Calculated properties

bixbyite-phase Y2O3(111) after hydroxylation, with 3.1 OH/nm² in bridging positions, C atom (in C5H7O2; bonded to H and 2 C) of reacted acetylacetone (enol) (split into C5H7O2 (on Y) and H (on O)), adsorbate coverage of 0.52 per nm² by r2SCAN+rVV10 (remark: other products may be lower) => length of the C–H bond 1.08 angstrom, C-C bond distance 1.40 angstrom, height above the topmost non-hydrogen atom of the adsorbate-free surface 2.3 angstrom
cubic BAs, Si_{B}–C_{As} pair, charge 0, C3v symmetry, local vibrational mode: the 3rd highest of 9, mostly of atoms other than the defect's C and Si, 2-fold degenerate, in a phonon gap by r2SCAN => squared amplitude of the normalised mass-weighted eigenvector on a nearby B atom (4th largest value among 5 such atoms) 0.03, squared amplitude of the normalised mass-weighted eigenvector on a nearby B atom (5th largest value among 5 such atoms) 0.02